First-principles data

Crystal	Case	Functional	Remark	Smallest-magnitude principal value of the ²⁹Si hyperfine tensor [MHz]	Intermediate-magnitude principal value of the ²⁹Si hyperfine tensor [MHz]	Largest-magnitude principal value of the ²⁹Si hyperfine tensor [MHz]
diamond cubic Si	Se-vacancy complex (Se_Si–V_Si), charge +1, spin 1/2, about Cs symmetry, nucleus: Si with 4 Si at 2.35 to 2.36 Å, 5.89 Å from the atom with the most spin	HSE06	the isotropic part lacks core polarization	-9.03	-9.40	-14.7